DFT results

At the r2SCAN meta-GGA level, the (100) face of monoclinic antimony(V) oxide (C2/c, monoclinic) (O-terminated, with Sb beneath) shows a surface relaxation Δz of the outer O atoms (relative to the slab center, outward positive) of 0.08 angstrom.

According to r2SCAN meta-GGA, the (111) face of monoclinic Cu2Ti3O8 (C2/m, monoclinic) (O-terminated, with CuTiO2 beneath, from the bulk band edges) has an electron affinity χ of 5.6 eV.

According to r2SCAN meta-GGA, the Ga_{In}-F_{O} associate in c-indium(III) oxide has an E_bind (F_{O} (q = +1) + Ga_{In} (q = 0) ⇌ (F_{O}–Ga_{In}) (q = +1), > 0 is attractive) of 0.17 eV.

According to r2SCAN meta-GGA, the (20-1) face of monoclinic LiMo2SbO8 (C2/c, monoclinic) (O-terminated, with half a plane of Sb and 2 O beneath, from the bulk band edges) has an electron affinity χ of 5.0 eV.

According to r2SCAN meta-GGA, a random alloy of Cu2Cd0.5Zn0.5GeSe4 (I-42m) has an average nearest-neighbor distance d(Cd–Se) of 2.65 angstrom and an average nearest-neighbor distance d(Zn–Se) of 2.49 angstrom.

According to HSE06 hybrid DFT, the (210) face of tetragonal Cs3NiF7 (P4/mbm, tetragonal) (terminated by 2 F, with Cs, F, Cs, Ni (out of CsNiF), F and F beneath, from the bulk band edges) has an E_vac − E_VBM of 7.1 eV.

According to r2SCAN+rVV10, a self-trapped hole (STH) in galena (lead(II) sulfide) (remark: no self-trapped carrier was found) has a stabilisation energy of the self-trapped state of 0.00 eV.

According to HSE06 hybrid DFT, the (10-11) surface of alpha-GaPO4 (P3121) (ending in half a plane of Ga over GaO, from the bulk band edges) has an E_vac − E_VBM of 10.0 eV.

According to r2SCAN+rVV10, the (20-1) face of monoclinic C14H16Ag2F6N6O8S2 (C2/m, monoclinic) (F-terminated, with C, 2 F, 2 O, S, 2 H, OH, O, H, 2 H, CH2 and 3 C beneath) has an unoccupied surface-state position below the conduction band edge of 0.10 eV and an isotropic part of the surface stress tensor (positive for tension) of -0.1 N/m.

According to r2SCAN meta-GGA, the (11-1) face of monoclinic CuAlSeS (Cc, monoclinic) (S-terminated, with Al beneath and, on the other side, Cu-terminated, with S beneath) has a mean specific surface energy of 0.58 J/m2 and an azimuthally averaged mean surface stress (tensile > 0) of -0.4 N/m.

At the HSE06 hybrid DFT level, Hf on In's site next to a vacancy of Ga in InGaZnO4 (P2/m) (an ordered alloy) (remark: Hf_In–v_Ga can rearrange into a lower defect) shows a magnetic moment (q = -1) of 1 Bohr magnetons and a magnetic moment (q = -2) of 0 Bohr magnetons.

At the r2SCAN+rVV10 with HSE06 band edges level, N on Si's site in Sr2GaSiP (P21/m) shows a charge-state transition level (+1/0) referenced to the VBM of 0.29 eV, a charge-state transition level (+1/0) under the CBM of 0.15 eV, a charge-state transition level (0/−1) referenced to the VBM of 0.29 eV and a charge-state transition level (0/−1) under the CBM of 0.15 eV.

At the r2SCAN meta-GGA level, the (11-1) face of monoclinic Bi5Ti2O12 (C2/m, monoclinic) (Bi-terminated, with 3 O beneath) shows a surface relaxation Δz of the outer Bi atoms (relative to the slab center, outward positive) of -0.12 angstrom.

According to r2SCAN meta-GGA, the (100) face of cubic V6MnGa (Pm-3, cubic) (terminated by half a plane of V, with V2Ga beneath) has a work function Φ of 4.0 eV.

According to HSE06 hybrid DFT, the (001) face of monoclinic Y2OS2 (P2_1/c, monoclinic) (S-terminated, with S and O beneath, from the bulk band edges) has an electron affinity χ of 3.2 eV.

At the r2SCAN+U level, a random alloy of Ni0.5Mg1.5GeO4 (Fd-3m) shows an average nearest-neighbor distance d(Ni–O) of 2.07 angstrom and an average nearest-neighbor distance d(Mg–O) of 2.06 angstrom.

At the r2SCAN meta-GGA level, the (110) face of rutile-type rhodium dioxide (O-terminated, with Rh2O2 beneath) shows an isotropic part of the surface stress tensor (positive for tension) of 1.0 N/m.

According to HSE06 hybrid DFT, a V_{Sb} center in tetragonal Hf2ZrPt4Sb4 (I-42m, tetragonal) (Wyck. 4e, frac. coords [0, 0, 0.27]) has a charge-state transition level (−2/−3) referenced to the VBM of 1.37 eV and a charge-state transition level (−2/−3) under the CBM of 0.10 eV.

According to r2SCAN with HSE06 band edges, a S_{In} center in rhombohedral ScInS2 (R-3m, rhombohedral) (in the growth environment that most promotes this defect) (remark: further charges may be stable) has a formation energy for E_F in the middle of the band gap of 2.71 eV.

According to HSE06 hybrid DFT, the (101) face of zircon-type thulium vanadate (Tm-terminated, with 2 O beneath, from the bulk band edges) (remark: 4f levels left out) has an E_vac − E_VBM of 6.9 eV.

At the r2SCAN+rVV10 level, the (010) face of monoclinic C4H3KN2O4 (C2/c, monoclinic) (O-terminated, with H beneath) shows a surface relaxation Δz of the outer O atoms (relative to the slab center, outward positive) of 0.02 angstrom.

According to r2SCAN with HSE06 band edges, Y on Sr's site in SrNH (Pnma) (in the growth that favours it most) (remark: further charges may be stable) has a formation energy for E_F in the middle of the band gap of 0.68 eV.

According to r2SCAN with HSE06 band edges, a Ge_{P} center in tetragonal HgP2 (P4_32_12, tetragonal) (Wyckoff position 8b at (0.19, 0.71, 0.43), most favourable chemical potential limit for the defect) has a formation energy for E_F in the middle of the band gap of 0.56 eV.

At the r2SCAN+rVV10 level, a neutral V_{Se} center in orthorhombic Ag2SnSe2S (Cmc2_1, orthorhombic) (Se-rich) shows a ΔE_f of 1.0 eV.